First-principles data

| Crystal | Symmetry | System | Functional | Result |
|---|---|---|---|---|
| half-Heusler TiPtGe | F-43m | Zn substituting for Ti (ZnTi), 1/8 substitution | r2SCAN | a-axis length 5.954 Å; average bond length at the dopant site (4 nearest neighbors) 2.615 Å; volume change per atom 0.226 % |
| hexagonal Laves phase YbOs<sub>2</sub> | - | Y substituting for Yb (YYb), 1/12 substitution | r2SCAN | a-axis length 5.272 Å; c-axis lattice parameter 8.705 Å; average bond length at the dopant site (16 nearest neighbors) 3.143 Å; volume change per atom 0.232 % |
| CdHg<sub>2</sub>Zn<sub>2</sub>Te<sub>5</sub> | I-4m2 | - | HSE06 | a-axis length 4.514 Å; c-axis lattice parameter 32.10 Å; mass density 6.511 g cm⁻³; mean nearest-neighbour distance 2.742 Å; minimum atomic pair distance r<sub>min</sub> 2.687 Å |
| Ti<sub>3</sub>AlC | R-3m | Se substituting for C (SeC), 1/7 substitution | r2SCAN | a-axis length 5.981 Å; c-axis lattice parameter 7.335 Å; average bond length at the dopant site (6 nearest neighbors) 2.334 Å; volume change per atom 4.672 % |